## ordered GaAs0.8Sb0.2 [R3m, no. 160]
SevenNet-0 (machine-learned potential) results
shear modulus (Hill average): 21.47 GPa
Young's modulus (Hill average): 56.55 GPa
elastic constant C11: 84.42 GPa
elastic constant C12: 37.12 GPa
elastic constant C13: 33.30 GPa
elastic constant C33: 87.97 GPa

## Al6AsP5 [Cm, no. 8]
PET-OMat-S (machine-learned potential) results
shear modulus (Hill average): 45.77 GPa
Young's modulus (Hill average): 115.3 GPa
highest zone-centre vibration of the computed cell: 426.9 cm⁻¹
energy of mixing from AlP and AlAs in the F-43m structure: 2.323 meV/atom
Poisson's ratio (Hill average): 0.260
Vickers hardness (empirical estimate): 6.911 GPa

## K5Cl3Br2 [C2/m]
PBE results
shear modulus (Hill average): 8.47 GPa
Young's modulus (Hill average): 21.40 GPa

## TaW2N3 [P-6m2, no. 187]
PET-OMAD-S (machine-learned potential) results
shear modulus (Hill average): 136.4 GPa
Young's modulus (Hill average): 361.7 GPa
elastic constant C11: 548.6 GPa
elastic constant C12: 204.7 GPa
elastic constant C13: 251.4 GPa
elastic constant C33: 605.8 GPa

## In2PO5 [P-1, no. 2]
MACE-MPA-0 (machine-learned potential) results
shear modulus (Hill average): 44.95 GPa
Young's modulus (Hill average): 115.1 GPa
Poisson's ratio (Hill average): 0.281
longitudinal speed of sound in a polycrystal: 5.242 km/s
transverse speed of sound in a polycrystal: 2.895 km/s
elastic Debye temperature: 406.5 K

## InCu2Sb [P-6m2, no. 187]
PET-OMat-S (machine-learned potential) results
shear modulus (Hill average): 30.31 GPa
Young's modulus (Hill average): 80.87 GPa
elastic constant C11: 116.4 GPa
elastic constant C12: 69.77 GPa
elastic constant C13: 61.67 GPa
elastic constant C33: 113.3 GPa

## Mg2PbO4 [Fd-3m, no. 227]
SevenNet-l3i5 (machine-learned potential) results
shear modulus (Hill average): 45.21 GPa
Young's modulus (Hill average): 119.0 GPa
elastic constant C11: 139.0 GPa
elastic constant C12: 92.25 GPa
elastic constant C44: 70.16 GPa
Poisson's ratio (Hill average): 0.316

## ordered In0.6Ga0.4Te0.6Se0.4 [C2/m, no. 12]
PET-MAD-S 1.6 (machine-learned potential) results
shear modulus (Hill average): 23.14 GPa
Young's modulus (Hill average): 59.20 GPa
Poisson's ratio (Hill average): 0.279

## Li3Ag [Fm-3m, no. 225]
PET-OMAD-S (machine-learned potential) results
shear modulus (Hill average): 8.35 GPa
Young's modulus (Hill average): 22.66 GPa
highest zone-centre vibration of the computed cell: 351.9 cm⁻¹
Poisson's ratio (Hill average): 0.357

## Sr5Si2Se [P4/mmm, no. 123]
PET-MAD-S 1.6 (machine-learned potential) results
shear modulus (Hill average): 9.72 GPa
Young's modulus (Hill average): 26.41 GPa
elastic constant C11: 34.19 GPa
elastic constant C12: 33.30 GPa
elastic constant C13: 19.39 GPa
elastic constant C33: 71.44 GPa

## cubic titanium(IV) carbide
PET-OMAD-S (machine-learned potential) results
shear modulus (Hill average): 157.2 GPa
Young's modulus (Hill average): 396.6 GPa
elastic constant C11: 543.1 GPa
elastic constant C12: 143.8 GPa
elastic constant C44: 133.9 GPa
Poisson's ratio (Hill average): 0.261
experiment: shear modulus 184 GPa, Young's modulus 450 GPa (fibre), C11 500 GPa (cubic, single crystal, 298 K), C12 113 GPa (NaCl structure), C44 175 GPa (cubic, single crystal, 298 K), Poisson's ratio 0.19 (face centered cubic)

## W2MoSi6 [C222, no. 21]
LDA results
remark: doubtful
shear modulus (Hill average): 160.8 GPa
Young's modulus (Hill average): 393.1 GPa
Poisson's ratio (Hill average): 0.222
longitudinal speed of sound in a polycrystal: 7.127 km/s
transverse speed of sound in a polycrystal: 4.260 km/s
elastic Debye temperature: 594.5 K

## BiSbSeTe2 [Pm]
PET-OMAD-S+D3(BJ) (machine-learned potential) results
shear modulus (Hill average): 22.40 GPa
Young's modulus (Hill average): 58.23 GPa

## Sc2PCl3 [P4/mmm, no. 123]
PBE results
shear modulus (Hill average): 36.08 GPa
Young's modulus (Hill average): 90.69 GPa
elastic constant C11: 138.3 GPa
elastic constant C12: 25.67 GPa
elastic constant C13: 11.49 GPa
elastic constant C33: 187.6 GPa

## ordered In0.5Ga0.5AlSeS2 [Pm, no. 6]
PET-OMat-S (machine-learned potential) results
shear modulus (Hill average): 12.35 GPa
Young's modulus (Hill average): 31.83 GPa
highest zone-centre vibration of the computed cell: 434.6 cm⁻¹
energy of mixing from InGaAl2Se6 and InGaAl2S6 in the Pm structure: 9.606 meV/atom
Poisson's ratio (Hill average): 0.288
longitudinal speed of sound in a polycrystal: 3.482 km/s

## Cd3Hg3Se5Te [P3m1, no. 156]
PET-OMAD-S (machine-learned potential) results
shear modulus (Hill average): 13.32 GPa
Young's modulus (Hill average): 36.61 GPa
elastic constant C11: 66.60 GPa
elastic constant C12: 42.84 GPa
elastic constant C13: 34.16 GPa
elastic constant C33: 79.40 GPa